Calculated properties

Crystal; Case; Method; Remark; Negative of the energy of occupied level 15 relative to vacuum, counted from the highest, degenerate levels grouped [eV]; Negative of the energy of occupied level 16 relative to vacuum, counted from the highest, degenerate levels grouped [eV]; Negative of the energy of occupied level 17 relative to vacuum, counted from the highest, degenerate levels grouped [eV]; Negative of the energy of occupied level 18 relative to vacuum, counted from the highest, degenerate levels grouped [eV]
gaseous SiMe3(StBu); name: (tert-butanethiolato)trimethylsilane; G0W0@ωB97X-D3(BJ)//ωB97X-D3(BJ); not checked against measurements; 21.8; 22.4; 23.0; 25.7